Simulation summary

[rev-vdW-DF2] tetragonal SeI2 (space group P4_2/mnm): density = 4.52 g/cm³, energy above competing phases = 110 meV/atom
[r²SCAN] orthorhombic RbSrHfF7 (space group Cmcm): net magnetic moment = 0.00 μB per atom